Within B2GP-PLYP-D3(BJ)//ωB97X-D3(BJ), gaseous SnHCl3 (name: trichlorohydridotin) (remark: not checked against measurements) is found to have a vertical ionization energy of 11.79 eV, an IE_ad of 10.94 eV, a vertical electron affinity of 0.47 eV, an EA_adiab of 1.86 eV and a vertical detachment energy of the anion of 3.23 eV.
Within B2GP-PLYP-D3(BJ)//ωB97X-D3(BJ), gaseous BCl2(NHtBu) (name: (tert-butylamino)dichloroborane) is found to have a vertical ionization energy of 9.83 eV.
gaseous InHI2 (name: hydridodiiodoindium) was studied in ωB97M-V//ωB97X-D3(BJ) (remark: not checked against measurements), where its vertical ionization energy equals 9.46 eV, its IE_ad equals 9.09 eV and its EA_adiab equals 1.85 eV.
gaseous HfCp2F2 (name: bis(cyclopentadienyl)difluorohafnium) was studied in r2SCAN-D4//ωB97X-D3(BJ) (remark: not checked against measurements), where its vertical ionization energy equals 8.30 eV and its IE_ad equals 8.03 eV.
gaseous WCl5(SH) (name: pentachloro(sulfanyl)tungsten) was studied in r2SCAN-D4//ωB97X-D3(BJ) (remark: not checked against measurements), where its vertical ionization energy equals 9.69 eV, its IE_ad equals 9.01 eV, its vertical electron affinity equals 3.43 eV, its EA_adiab equals 3.79 eV and its vertical detachment energy of the anion equals 3.88 eV.
gaseous TeCl(OiPr) (name: chloro(isopropoxo)tellurium) was studied in CCSD(T)//ωB97X-D3(BJ) (remark: not checked against measurements), where its vertical ionization energy equals 8.36 eV, its vertical electron affinity equals 0.37 eV, its EA_adiab equals 1.91 eV and its vertical detachment energy of the anion equals 3.30 eV.
Within r2SCAN-D4//ωB97X-D3(BJ), gaseous CuCl(thf) (name: chloro(tetrahydrofuran)copper) (remark: not checked against measurements; the double hybrid and the other functionals disagree) is found to have a vertical ionization energy of 8.31 eV and an IE_ad of 8.03 eV.
gaseous SiCl4(NHMe2) (name: tetrachloro(dimethylamine)silicon) was studied in B2GP-PLYP-D3(BJ)//ωB97X-D3(BJ) (remark: not checked against measurements), where its vertical ionization energy equals 10.28 eV, its adiabatic ionization energy (cation is a weakly bound complex of fragments) equals 7.99 eV, its EA_adiab equals 0.72 eV and its vertical detachment energy of the anion equals 2.18 eV.
gaseous PtMe3(OH) (name: hydroxotrimethylplatinum) was studied in B2GP-PLYP-D3(BJ)//ωB97X-D3(BJ) (remark: not checked against measurements), where its vertical ionization energy equals 8.78 eV, its IP_ad (cation rearranges during geometry optimization) equals 7.94 eV, its vertical electron affinity equals 0.33 eV, its adiabatic electron affinity (anion is a weakly bound complex of fragments) equals 1.56 eV and its vertical detachment energy of the anion (weakly bound fragments) equals 2.89 eV.
gaseous VO(NH2)2 (name: diamidooxovanadium) was studied in r2SCAN-D4//ωB97X-D3(BJ) (remark: not checked against measurements), where its vertical ionization energy equals 7.87 eV, its IE_ad equals 7.63 eV, its vertical electron affinity equals 0.16 eV, its EA_adiab equals 0.58 eV and its vertical detachment energy of the anion equals 1.31 eV.
Within r2SCAN-D4//ωB97X-D3(BJ), gaseous In(OiPr)3 (name: triisopropoxoindium) (remark: not checked against measurements) is found to have a vertical ionization energy of 8.49 eV, an IE_ad of 8.25 eV, an EA_adiab of 1.50 eV and a vertical detachment energy of the anion of 2.33 eV.
gaseous Mo(CO)5(N2) (name: pentacarbonyl(dinitrogen)molybdenum) was studied in r2SCAN-D4//ωB97X-D3(BJ), where its vertical ionization energy equals 8.59 eV.
Within CCSD(T)//ωB97X-D3(BJ), gaseous ZnCl(NH2) (name: amidochlorozinc) (remark: not checked against measurements) is found to have a vertical ionization energy of 9.83 eV, an IE_ad of 9.42 eV, an EA_adiab of 0.36 eV and a vertical detachment energy of the anion of 1.61 eV.
Within PBE0-D3(BJ)//ωB97X-D3(BJ), gaseous TiH2Cl2 (name: dichlorodihydridotitanium) (remark: not checked against measurements) is found to have a vertical ionization energy of 11.44 eV, an IP_ad (cation rearranges during geometry optimization) of 7.75 eV, a vertical electron affinity of 1.88 eV, an EA_adiab of 2.30 eV and a vertical detachment energy of the anion of 2.60 eV.
gaseous CrCl4 (name: chromium tetrachloride) was studied in B2GP-PLYP-D3(BJ)//ωB97X-D3(BJ) (remark: not checked against measurements; spin-contaminated), where its vertical ionization energy equals 10.36 eV, its IE_ad equals 9.62 eV and its vertical detachment energy of the anion equals 4.40 eV.
gaseous W(C6H6)(CO)3 (name: (benzene)tricarbonyltungsten) was studied in PBE0-D3(BJ)//ωB97X-D3(BJ) (remark: not checked against measurements), where its vertical ionization energy equals 7.43 eV, its IE_ad equals 7.31 eV, its EA_adiab equals 0.47 eV and its vertical detachment energy of the anion equals 1.08 eV.
Within r2SCAN-D4//ωB97X-D3(BJ), gaseous GeF(NH2) (name: amidofluorogermanium) (remark: not checked against measurements) is found to have a vertical ionization energy of 10.21 eV, an IE_ad of 9.58 eV, an EA_adiab of 0.22 eV and a vertical detachment energy of the anion of 0.96 eV.
Within CCSD(T)//ωB97X-D3(BJ), gaseous RhOI (name: iodooxorhodium) (remark: not checked against measurements) is found to have a vertical ionization energy of 9.18 eV and an EA_adiab of 2.93 eV.
Within ωB97M-V//ωB97X-D3(BJ), gaseous InH2I (name: dihydridoiodoindium) (remark: not checked against measurements) is found to have a vertical ionization energy of 9.35 eV, an IE_ad of 8.91 eV and an EA_adiab of 1.20 eV.
Within B2GP-PLYP-D3(BJ)//ωB97X-D3(BJ), gaseous PEt3 (name: triethylphosphine) is found to have a vertical ionization energy of 8.19 eV.
gaseous Zn(SMe)2 (name: bis(methanethiolato)zinc) was studied in ωB97M-V//ωB97X-D3(BJ) (remark: not checked against measurements), where its vertical ionization energy equals 8.92 eV, its IE_ad equals 8.71 eV, its EA_adiab equals 0.59 eV and its vertical detachment energy of the anion equals 1.61 eV.
gaseous ZrCl4(NMe3) (name: tetrachloro(trimethylamine)zirconium) was studied in PBE0-D3(BJ)//ωB97X-D3(BJ) (remark: not checked against measurements), where its vertical ionization energy equals 10.21 eV, its adiabatic ionization energy (cation is a weakly bound complex of fragments) equals 8.23 eV, its vertical electron affinity equals 0.79 eV, its EA_adiab equals 1.19 eV and its vertical detachment energy of the anion equals 1.53 eV.
gaseous c-C4H6F2 (name: 1,1-difluorocyclobutane) was studied in ωB97M-V//ωB97X-D3(BJ), where its vertical ionization energy equals 11.30 eV and its IE_ad equals 10.11 eV.
gaseous AlH2(NMe2) (name: (dimethylamido)dihydridoaluminium) was studied in PBE0-D3(BJ)//ωB97X-D3(BJ), where its vertical ionization energy equals 8.41 eV.
Within r2SCAN-D4//ωB97X-D3(BJ), gaseous IrF (name: iridium monofluoride) (remark: not checked against measurements; includes a large, rough spin-orbit shift) is found to have a vertical ionization energy of 9.54 eV, an IE_ad of 9.49 eV, a vertical electron affinity of 1.62 eV, an EA_adiab of 1.78 eV and a vertical detachment energy of the anion of 2.12 eV.
gaseous LaF3 (name: lanthanum trifluoride) was studied in ωB97M-V//ωB97X-D3(BJ), where its vertical ionization energy equals 12.73 eV and its IE_ad equals 11.67 eV.
gaseous RhCp(CO) (name: carbonyl(cyclopentadienyl)rhodium) was studied in B2GP-PLYP-D3(BJ)//ωB97X-D3(BJ) (remark: not checked against measurements; a ground state's spin is unsure), where its vertical ionization energy equals 7.02 eV, its IE_ad equals 6.89 eV, its vertical electron affinity equals 1.33 eV and its EA_adiab equals 1.64 eV.
gaseous Li(MeCp) (name: (methylcyclopentadienyl)lithium) was studied in PBE0-D3(BJ)//ωB97X-D3(BJ) (remark: not checked against measurements), where its vertical ionization energy equals 7.61 eV and its IE_ad equals 7.21 eV.
gaseous LaCl2 (name: lanthanum dichloride) was studied in r2SCAN-D4//ωB97X-D3(BJ), where its vertical ionization energy equals 6.04 eV.
gaseous Si(NCO) (name: (isocyanato)silicon) was studied in CCSD(T)//ωB97X-D3(BJ) (remark: not checked against measurements), where its vertical ionization energy equals 7.08 eV, its IE_ad equals 6.90 eV, its vertical electron affinity equals 1.11 eV, its EA_adiab equals 1.30 eV and its vertical detachment energy of the anion equals 1.44 eV.
Within B2GP-PLYP-D3(BJ)//ωB97X-D3(BJ), gaseous BH2Ph (name: phenylborane) (remark: not checked against measurements) is found to have a vertical ionization energy of 9.47 eV, an IE_ad of 9.21 eV, a vertical electron affinity of 0.20 eV, an EA_adiab of 0.34 eV and a vertical detachment energy of the anion of 0.36 eV.
Within B2GP-PLYP-D3(BJ)//ωB97X-D3(BJ), gaseous BCl2(NCO) (name: dichloro(isocyanato)borane) (remark: not checked against measurements) is found to have a vertical ionization energy of 11.76 eV, an IE_ad of 11.21 eV, an EA_adiab of 0.51 eV and a vertical detachment energy of the anion of 1.66 eV.